We ran r2SCAN+rVV10 on an isolated slab with 6 metal-atom layers built from bulk P42/nmc HfO$_{2}$ in the (110) orientation (indexed on a 3.6 × 3.6 × 5.2 Å cell, with 1 × (O replaced by 2 F) on each face per 26 Å² cell) (remark: not checked against measurements; it may have no barrier to the lower form; only metastable) and found that its effective coordination number in cation layer 1 (counted from the face with the higher vacuum level) is 6.1, its effective coordination number in cation layer 2 (counted from the face with the higher vacuum level) is 7.0, its effective coordination number in cation layer 3 (counted from the face with the higher vacuum level) is 6.6, its effective coordination number in cation layer 4 (counted from the face with the higher vacuum level) is 6.7, its effective coordination number in cation layer 5 (counted from the face with the higher vacuum level) is 7.0 and its effective coordination number in cation layer 6 (counted from the face with the higher vacuum level) is 6.2.
We ran r2SCAN+rVV10 on an isolated slab with 2 metal-atom layers built from bulk P42/nmc ZrO$_{2}$ in the (001) orientation (indexed on a 3.6 × 3.6 × 5.2 Å cell, in-plane lattice relaxed, with areas as cut, bare) (remark: not checked against measurements) and found that its effective coordination number in cation layer 1 (counted from the surface, mean of both faces) is 4.9.
We ran r2SCAN+rVV10 on a free-standing (110) film of 8 cation layers cut from polar orthorhombic (Pca21) Hf0.5Zr0.5O2 (polar axis c, Hf and Zr in alternate planes, with 3 HF taken up on each face per 37 Å² cell) (remark: not checked against measurements) and found that its effective coordination number in cation layer 1 (counted from the surface, mean of both faces) is 6.5, its effective coordination number in cation layer 2 (counted from the surface, mean of both faces) is 6.5, its effective coordination number in cation layer 3 (counted from the surface, mean of both faces) is 6.7 and its effective coordination number in cation layer 4 (counted from the surface, mean of both faces) is 6.7.